Calculated properties

C10H10I2CdN6O2 in P-1; vdW-DF2 (remark: doubtful); effective mass of electrons: 4.52 m_0
cubic BaTiO3 in Pm-3m, at 12 GPa; PBEsol; effective mass of electrons: 0.52 m_0 [observed: BaTiO3 (phase not stated) at ambient pressure: electron mass = 10 m_e (smallest effective mass, slightly oxygen-deficient)]
C2H6Se6 in P2_1/c; r²SCAN+D3(BJ); effective mass of electrons: 1.49 m_0
LT-TiPtGe, +1.5% [110] uniaxial strain; r2SCAN (remark: doubtful); effective mass of electrons: 0.57 m_0
zirconium germanate (ZrGeO4) in P2_1/c; PBEsol; effective mass of electrons: 0.53 m_0
Pb4CdS3Se2 in I4/mmm, -2.4% [001] uniaxial strain; PBEsol (remark: doubtful: the gap is so narrow that the bands may be inverted); effective mass of electrons: 0.19 m_0
magnesium zinc oxide Mg4Zn3O7 in R-3m; LDA; effective mass of electrons: 0.31 m_0
Ca2PbO4 in I4/mmm; HSE06; effective mass of electrons: 0.40 m_0
CdZrN2 in I41/amd; r2SCAN; effective mass of electrons: 0.23 m_0
AlGaSSe2 in P43; r2SCAN; effective mass of electrons: 0.30 m_0
AuSb3O6 in P2/m, 10 GPa; WC; effective mass of electrons: 1.29 m_0
cadmium metaborate (CdB2O4) in I4/m; mTASK; effective mass of electrons: 0.67 m_0
barium aluminum hafnium oxide BaAl2HfO6 in P4/mmm; LAK; effective mass of electrons: 0.62 m_0
MgLiCuSnSTe3 in P1; rSCAN (remark: doubtful); effective mass of electrons: 0.20 m_0
barium hexafluoroplumbate (BaPbF6) in R-3; MN15-L; effective mass of electrons: 0.70 m_0
BeTe in F-43m; HSE06; effective mass of electrons: 0.34 m_0
scandium aluminum nitride ScAl3N4 in R3m; PBEsol; effective mass of electrons: 1.06 m_0
K2TeF2Cl4 in I4/mmm; r2SCAN; effective mass of electrons: 0.82 m_0
NaHgN3O6 in R3; HSE06 (remark: doubtful: two programs disagree under PBEsol); effective mass of electrons: 0.44 m_0
CaBrCl in Cmmm; PBEsol; effective mass of electrons: 0.64 m_0
C6H18B3Cl6N3Pb3 in R3c; TM; effective mass of electrons: 1.05 m_0
HgCd3SeTe3 in Cm; r2SCAN; effective mass of electrons: 0.06 m_0
cesium strontium zinc sulfide Cs2SrZn2S4 in C2/m; MVS; effective mass of electrons: 0.49 m_0
sodium orthoantimonate (Na3SbO4) in P-43n; LDA; effective mass of electrons: 0.39 m_0
Cs2GeClBr3 in Immm, -2% biaxial strain in the (001) plane; r2SCAN; effective mass of electrons: 0.17 m_0
cadmium zinc selenide Cd2Zn3Se5 in I-4m2, +3.6% biaxial strain in (001), no Poisson relaxation; HSE06; effective mass of electrons: 0.11 m_0
beryllium cadmium mercury selenide BeCdHgSe3 in Cm; MN12-SX; effective mass of electrons: 0.14 m_0
C5H4N2O3S2 in P-1, -1.2% biaxial strain in the (001) plane; r²SCAN+D3(BJ); effective mass of electrons: 2.25 m_0
n-butane (C4H10), 1 GPa; PBEsol; effective mass of electrons: 1.88 m_0
strontium bismuth oxide Sr2Bi2O7 in C2/m; r2SCAN; effective mass of electrons: 0.50 m_0
PbZn3Se2Te2 in Pmm2; WC; effective mass of electrons: 0.25 m_0
barium cadmium arsenide Ba2CdAs2 in Ibam, in the unit cell of Ba2MgAs2; PBEsol; effective mass of electrons: 0.47 m_0